When HfCl4 on the clean, siloxane-closed (0001) surface of α-quartz SiO2 (coverage 0.70 per nm², intact) is calculated with RPA+rSE@PBEsol//r²SCAN+rVV10 (remark: not checked against measurements), the adsorption energy (negative if bound) is -0.37 eV. We ran rev-vdW-DF2//r²SCAN+rVV10 on adsorbed SiCl4 on rutile TiO2(110) after fluorination to 5.2 terminal plus 5.2 bridging F per nm² (coverage 0.87 per nm², intact) (remark: not checked against measurements; depends on the slab's thickness; the surface is metastable, as it has a lower form) and found that its adsorption energy (negative if bound) is -0.30 eV.